| compound | space group | system | functional | remark | result | observed |
|---|---|---|---|---|---|---|
| SnGeSi₂O₈ | C2 | iron dopant on a germanium site, 1 out of 4 | r2SCAN+rVV10 | - | calculated occupied-unoccupied gap 1.024 eV | - |
| rutile titanium dioxide | - | neutral interstitial hydrogen atom, supercell size: 24 atoms, chemical potential limit: Ti-rich | r²SCAN | - | E_form 0.49 eV | - |
| Zr₂SO₃ | Pmn2₁ | - | r²SCAN | - | hole eff. mass (directional harmonic avg.) 1.281 mₑ | - |
| Al₂HfMoO₈ | Cm | - | SCAN | - | calculated E_gap 1.78 eV | - |
| BiSb₃S₃Te₃ | - | freestanding sheet | r²SCAN | - | unit-cell parameter a 4.134 angstrom; length of lattice vector b 7.243 angstrom; separation of the outermost nuclei along the surface normal 7.039 angstrom | - |
| Al₂Ru | Fm-3m | - | LDA | - | unit-cell parameter a 5.768 angstrom; density ρ 5.365 g cm⁻³; mean distance to the closest neighbouring atom 2.498 angstrom; minimum atomic pair distance r_min 2.498 angstrom | Al2Ru (Fddd): density = 6.206 g/cm³ (X-ray) |
| InGaSe₂ | P3m1 | lead dopant on a gallium site (site 2 of 2), 1 out of 8 | PBEsol+D3(BJ) | doubtful: it includes the strain energy of another functional's geometry | ΔE_sub 1.44 eV | - |
| CoNi₃O₄ | Cmmm | - | r²SCAN | - | electronic DOS in a window of about ±0.4 eV centered on the Fermi energy 0.310 states/eV per atom; spin polarization ratio near the Fermi energy -94.01 %; highest spin moment of any atom 2.587 μB | - |
| InGaAlP3 | P3m1 | - | PET-OMat-S (machine-learned potential) | - | ΔH_f -0.40 eV per atom | - |
| Ag₃Cl₂Br | Immm | (100) surface, film 4.0 angstroms in thickness | PBE | - | electron affinity χ 3.90 eV | - |
| AlGa₃O₆ | R3 | indium dopant on an aluminum site, 1 out of 4 | PBEsol | - | unit-cell parameter a 4.998 angstrom; lattice parameter c 13.46 angstrom; mean dopant-site bond length (CN = 6) 2.127 angstrom; change in average atomic volume 2.947 % | - |
| lanthanum lutetium oxide (LaLuO₃) | - | film, in (11-20) orientation,, film thickness ~8 Å, plane indexed on the ordered lattice | vdW-DF-cx | - | electron affinity χ 1.72 eV | - |
| zinc oxide (ZnO) | - | (10-10) surface, film 5.7 angstroms in thickness | PBEsol | - | electron affinity χ 4.59 eV | electron affinity = 4.6 eV (single crystal, (10-10) face, sputtered and annealed, extrapolated to time zero after annealing, ARUPS) |
| LaNiSi | I4₁md | (100) surface, film 8.4 angstroms in thickness | r²SCAN | - | surface energy γ 1.35 J m-2 | - |
| Pt₂GeSi | P2₁/m | (010) surface, film 3.7 angstroms in thickness | PBE | doubtful: it includes the strain energy of another functional's geometry | surface energy γ 0.84 J m-2 | - |
| pyrite-type palladium(II) fluoride | - | (001) surface, film 5.3 angstroms in thickness | PBE | doubtful: it includes the strain energy of another functional's geometry | surface energy γ 0.08 J m-2 | - |
| AlTaTe4 | P2/m | - | LDA (VWN) | doubtful: the k-mesh, or the interpolation on it, may be too coarse | electronic DOS in a window of about ±0.2 eV centered on the Fermi energy 0.339 states/eV per atom | - |
| YFeNiPt₃ | P-6m2 | - | SevenNet-0 (machine-learned potential) | - | ΔH_f -0.55 eV per atom | - |
| CdNiTi₂O₆ | R3 | bismuth dopant on a cadmium site, 1 out of 4 | PBE | - | unit-cell parameter a 5.213 angstrom; lattice parameter c 14.51 angstrom; mean dopant-site bond length (CN = 6) 2.352 angstrom; change in average atomic volume 1.935 % | - |
| beta-GaAlO₃ | - | (100) surface, film 17.7 angstroms in thickness | PBE | - | surface energy γ 0.64 J m-2 | - |
| AlNbN₂ | R-3m | - | PBE | doubtful | Fermi-surface average of v_F 4.609 10⁵ m/s | - |
| niobium diselenide (NbSe₂) | P6₃/mmc | - | LDA | doubtful: it includes the strain energy of another functional's geometry | ΔH_f -0.90 eV per atom | - |
| NbWSi₄ | C2/m | - | PBE | - | ΔH_f -0.41 eV per atom | - |
| NbW₂S₃Se₃ | - | freestanding sheet | PBEsol | - | unit-cell parameter a 3.274 angstrom; length of lattice vector b 16.97 angstrom; separation of the outermost nuclei along the surface normal 3.465 angstrom | - |